First-principles data

When Rh2Si in Pnma (at stoichiometry) is calculated with RPBE + transition-state theory with r2SCAN vibrations (remark: the same calculation in r2SCAN missed its lab check on diffusion in compounds; a lower path may exist), the activation energy for net-transport (non-tracer) diffusion of whole formula units along the b axis at 300 °C is 3.56 eV, the lg(D∥b/(cm²/s)) for net, non-tracer transport of complete formula units, T = 100 °C is -48.0, the lg(D∥b/(cm²/s)) for net, non-tracer transport of complete formula units, T = 300 °C is -31.3 and the lg(D∥b/(cm²/s)) for net, non-tracer transport of complete formula units, T = 400 °C is -26.6.

We ran PBEsol + transition-state theory with r2SCAN vibrations on Al3Ni5 in Cmmm (Al-rich by 0.2 at.%, lattice parameter a smaller than b) (remark: the same calculation in r2SCAN missed its lab check on diffusion in compounds; a lower path may exist) and found that its activation energy for net-transport (non-tracer) diffusion of whole formula units along the c axis at 300 °C is 2.85 eV, its base-10 logarithm of the formula-unit diffusion coefficient for net, non-tracer transport parallel to c, in cm²/s, at 100 °C is -39.9, its base-10 logarithm of the formula-unit diffusion coefficient for net, non-tracer transport parallel to c, in cm²/s, at 300 °C is -26.8 and its base-10 logarithm of the formula-unit diffusion coefficient for net, non-tracer transport parallel to c, in cm²/s, at 400 °C is -23.0.

We ran PBEsol + transition-state theory with r2SCAN vibrations on AlZr in Cmcm (at stoichiometry) (remark: the same calculation in r2SCAN missed its lab check on diffusion in compounds; a lower path may exist) and found that its activation energy for net-transport (non-tracer) diffusion of whole formula units along the c axis at 300 °C is 3.81 eV, its base-10 logarithm of the formula-unit diffusion coefficient for net, non-tracer transport parallel to c, in cm²/s, at 100 °C is -52.5, its base-10 logarithm of the formula-unit diffusion coefficient for net, non-tracer transport parallel to c, in cm²/s, at 300 °C is -34.5 and its base-10 logarithm of the formula-unit diffusion coefficient for net, non-tracer transport parallel to c, in cm²/s, at 400 °C is -29.6.

When AlAu in P21/m (Au excess of 0.2 at.%, monoclinic cell setting with β = 92°) is calculated with RPBE + transition-state theory with r2SCAN vibrations (remark: the same calculation in r2SCAN missed its lab check on diffusion in compounds; a lower path may exist), the activation energy for net-transport (non-tracer) diffusion of whole formula units along the b axis at 300 °C is 0.56 eV, the lg(D∥b/(cm²/s)) for net, non-tracer transport of complete formula units, T = 100 °C is -14.4, the lg(D∥b/(cm²/s)) for net, non-tracer transport of complete formula units, T = 300 °C is -11.4 and the lg(D∥b/(cm²/s)) for net, non-tracer transport of complete formula units, T = 400 °C is -10.7.

When Pd2Si in P-62m (0.2 at.% excess Si) is calculated with RPBE + transition-state theory with r2SCAN vibrations (remark: the same calculation in r2SCAN missed its lab check on diffusion in compounds; a lower path may exist; the crystal distorts easily, so it may depend on the cell), the activation energy for net-transport (non-tracer) diffusion of whole formula units in the basal plane at 300 °C is 2.12 eV.

We ran RPBE + transition-state theory with r2SCAN vibrations on W5Si3 in I4/mcm (stoichiometric crystal) (remark: the same calculation in r2SCAN missed its lab check on diffusion in compounds; leaves out a mechanism that could be faster; a lower path may exist) and found that its activation energy for net-transport (non-tracer) diffusion of whole formula units in the basal plane at 300 °C is 6.03 eV, its base-10 logarithm of the in-plane (basal) formula-unit diffusion coefficient for net, non-tracer transport, in cm²/s, at 100 °C is -78.0, its base-10 logarithm of the in-plane (basal) formula-unit diffusion coefficient for net, non-tracer transport, in cm²/s, at 300 °C is -49.8 and its base-10 logarithm of the in-plane (basal) formula-unit diffusion coefficient for net, non-tracer transport, in cm²/s, at 400 °C is -42.0.

We ran RPBE + transition-state theory with r2SCAN vibrations on tantalum disilicide (TaSi2) in P6222 (off-stoichiometric, +0.2 at.% Ta) (remark: the same calculation in r2SCAN missed its lab check on diffusion in compounds; a lower path may exist) and found that its activation energy for net-transport (non-tracer) diffusion of whole formula units along the c axis at 300 °C is 1.61 eV, its base-10 logarithm of the formula-unit diffusion coefficient for net, non-tracer transport parallel to c, in cm²/s, at 100 °C is -25.9, its base-10 logarithm of the formula-unit diffusion coefficient for net, non-tracer transport parallel to c, in cm²/s, at 300 °C is -18.2 and its base-10 logarithm of the formula-unit diffusion coefficient for net, non-tracer transport parallel to c, in cm²/s, at 400 °C is -16.1.

We ran RPBE + transition-state theory with r2SCAN vibrations on yttrium monosilicide (YSi) in Cmcm (off-stoichiometric, +0.2 at.% Y) (remark: the same calculation in r2SCAN missed its lab check on diffusion in compounds; a lower path may exist) and found that its activation energy for net-transport (non-tracer) diffusion of whole formula units along the b axis at 300 °C is 4.26 eV, its lg(D∥b/(cm²/s)) for net, non-tracer transport of complete formula units, T = 100 °C is -58.0, its lg(D∥b/(cm²/s)) for net, non-tracer transport of complete formula units, T = 300 °C is -37.9 and its lg(D∥b/(cm²/s)) for net, non-tracer transport of complete formula units, T = 400 °C is -32.3.

We ran PBEsol + transition-state theory with r2SCAN vibrations on Al3Cu2 in P-3m1 (off-stoichiometric, +0.2 at.% Al) (remark: the same calculation in r2SCAN missed its lab check on diffusion in compounds; a lower path may exist) and found that its activation energy for net-transport (non-tracer) diffusion of whole formula units in the basal plane at 300 °C is 1.28 eV, its base-10 logarithm of the in-plane (basal) formula-unit diffusion coefficient for net, non-tracer transport, in cm²/s, at 100 °C is -18.3, its base-10 logarithm of the in-plane (basal) formula-unit diffusion coefficient for net, non-tracer transport, in cm²/s, at 300 °C is -12.5 and its base-10 logarithm of the in-plane (basal) formula-unit diffusion coefficient for net, non-tracer transport, in cm²/s, at 400 °C is -10.8.

When Al3Ni2 in P-3m1 (at stoichiometry) is calculated with RPBE + transition-state theory with r2SCAN vibrations (remark: the same calculation in r2SCAN missed its lab check on diffusion in compounds; leaves out a mechanism that could be faster; a lower path may exist), the activation energy for net-transport (non-tracer) diffusion of whole formula units in the basal plane at 300 °C is 3.09 eV, the base-10 logarithm of the in-plane (basal) formula-unit diffusion coefficient for net, non-tracer transport, in cm²/s, at 100 °C is -42.7, the base-10 logarithm of the in-plane (basal) formula-unit diffusion coefficient for net, non-tracer transport, in cm²/s, at 300 °C is -28.2 and the base-10 logarithm of the in-plane (basal) formula-unit diffusion coefficient for net, non-tracer transport, in cm²/s, at 400 °C is -24.1.

When Al2La in Fd-3m (off-stoichiometric, +0.2 at.% Al) is calculated with RPBE + transition-state theory with r2SCAN vibrations (remark: the same calculation in r2SCAN missed its lab check on diffusion in compounds; a lower path may exist), the Ea of the formula-unit net-transport diffusivity (not tracer) at 300 °C is 1.53 eV, the common logarithm of the net-transport formula-unit diffusivity (not a tracer diffusivity) in cm²/s at 100 °C is -27.6, the common logarithm of the net-transport formula-unit diffusivity (not a tracer diffusivity) in cm²/s at 300 °C is -20.3 and the common logarithm of the net-transport formula-unit diffusivity (not a tracer diffusivity) in cm²/s at 400 °C is -18.3.

We ran PBEsol + transition-state theory with r2SCAN vibrations on iridium monosilicide (IrSi) in Pnma (at stoichiometry) (remark: the same calculation in r2SCAN missed its lab check on diffusion in compounds; the perfect crystal would probably distort at 0 K; the crystal distorts easily, so it may depend on the cell; may not be converged with the cell's size; a lower path may exist) and found that its activation energy for net-transport (non-tracer) diffusion of whole formula units along the b axis at 300 °C is 3.63 eV, its lg(D∥b/(cm²/s)) for net, non-tracer transport of complete formula units, T = 100 °C is -53.0, its lg(D∥b/(cm²/s)) for net, non-tracer transport of complete formula units, T = 300 °C is -35.9 and its lg(D∥b/(cm²/s)) for net, non-tracer transport of complete formula units, T = 400 °C is -31.2.